Computed values

r²SCAN shifted to the HSE06 gap predicts that Na2ScTiS4 in P2/m has a calculated absorption onset relative to the band gap of 0.24 eV, a direct absorption edge (α = 10 μm⁻¹) of 2.08 eV and a maximum theoretical PV efficiency for a 0.5-micrometer-thick absorber (direct absorption only) of 19.5 %.
r2SCAN gives ordered Zr$_{0.5}$Ti$_{1.5}$Cu in P4mm a σ$_{abs}$/V for a small spherical nanoparticle in water at λ = 400–700 nm of 15 μm²/μm³ and a σ$_{abs}$/V for a small spherical nanoparticle in water at λ = 700–1350 nm of 4.0 μm²/μm³.